ordered In0.5Al0.5P0.75As0.25 (R3m)
functional: DFT (PBEsol)
volume: 23.4 Å³ per atom

Zn3SeTe2 (P3m1)
functional: Stillinger-Weber (force field)
volume: 26.5 Å³ per atom

ordered AlP0.875As0.125 (Cm)
functional: PBE+D3
remark: doubtful
mean electron effective mass: 0.22 electron masses

ordered TiSi0.75Ge0.25 (P2/m)
functional: DFT (PBE)
lattice constant a: 4.374 Å
lattice constant b: 3.653 Å
lattice constant c: 7.592 Å
density: 4.785 g/cm³
mean distance to the nearest neighbour: 2.620 Å
β of the conventional cell: 94.67 °

ordered Sn0.5Ge0.5O2 (P21/c), (001) biaxial strain, ε = +3%
functional: rigid-ion Morse (force field)
energy relative to the unstrained cell: 25.19 meV/atom
mean in-plane stress, positive in tension: 11.89 GPa

NaCuInS3 (Imm2)
functional: PBE+D3(BJ)
theoretical band gap: 0.00 eV

KAsF6 (R-3)
functional: SCAN
theoretical smallest direct gap: 6.044 eV

ordered Si0.5Ge0.5 (P-3m1)
functional: DFT (PBEsol)
lattice constant a: 3.923 Å
lattice constant c: 12.86 Å
density: 3.904 g/cm³
mean distance to the nearest neighbour: 2.387 Å
shortest distance from Ge to its first shell of neighbours: 2.402 Å
longest distance from Ge to its first shell of neighbours: 2.458 Å

ordered Hf0.5Zr0.5AsP (Pm), -2.4% uniaxial strain parallel to [100]
functional: SCAN
density of states within about 0.4 eV of the Fermi level: 0.165 states/eV per atom

MgCoO2 (P3m1)
functional: DFT (PBEsol)
remark: not the ground state
volume: 11.5 Å³ per atom

ZnO, 2D slab
functional: DFT (PBEsol)
electron affinity: 3.70 eV

Ge7C (P3m1)
functional: PET-MAD-S 1.6 (machine-learned potential)
formation energy: 0.34 eV per atom

PtFe5 (Cmmm)
functional: DFT (PBEsol)
density of states at the Fermi level: 0.593 states/eV per atom
spin polarisation near the Fermi level: -52.37 %
largest spin moment on one atom: 2.712 μB

ScInGe2Al2O8 (Pm), 3 GPa
functional: DFT (PBE)
density: 4.897 g/cm³
mean distance to the nearest neighbour: 1.976 Å
mean distance from the Ge site to its 4 nearest neighbours: 2.296 Å

MnCo2Pt3Ni2 (P4mm)
functional: DFT (PBEsol)
density: 14.67 g/cm³
mean distance to the nearest neighbour: 2.536 Å
lattice constant a: 2.663 Å
mean distance from the Mn site to its 12 nearest neighbours: 2.502 Å

NaBiS2 (P4/mmm)
functional: DFT (PBE)
density: 5.272 g/cm³
mean distance to the nearest neighbour: 2.779 Å

Mg2PbSbBr3 (P4/mmm), at 2 GPa
functional: DFT (LDA)
volume: 27.1 Å³ per atom

ordered InSe0.75S0.25, 2D slab, biaxially strained in plane by +1.6%
functional: SCAN
remark: doubtful
electron affinity: 4.55 eV

Nb2Mo2CP3 (P3m1)
functional: rev-vdW-DF2
density of states within about 0.2 eV of the Fermi level: 0.314 states/eV per atom

TiTaRu2 (P4/mmm)
functional: SevenNet-l3i5 (machine-learned potential)
volume: 15.3 Å³ per atom

Zn3P2O8 (C2/c), +2.4% uniaxial strain along [010]
functional: HSE06@PBE
theoretical band gap: 5.30 eV

HfSnO4 (Cmmm), +3% strain along [100], no Poisson relaxation
functional: GW (G0W0 from PBE)
theoretical smallest direct gap: 3.337 eV

ordered YSc2.5In0.5N4 (P4/mmm)
functional: DFT (PBEsol)
formation energy: -1.66 eV per atom

TaNbO5 (Pmc21)
functional: DFT (PBEsol)
remark: doubtful
mean electron effective mass: 0.65 electron masses